Calculated properties

Task: estimate the HSE result for substitutional Sb on the Si site at the PdSi(001)/Si(111) interface (1.3×10¹⁴ per cm²) (remark: an idealized interface; the same calculation in r2SCAN failed its lab check).
Answer: Schottky barrier height for electrons 0.63 eV and Schottky barrier height to p-type material, φBp 0.52 eV

Q: What does r2SCAN+rVV10 with HSE06 band edges give for the 1L-h-BN/Re(10-10) interface?
A: The Schottky barrier to the conduction band is 2.40 eV and the Schottky barrier to the valence band is 3.221 eV.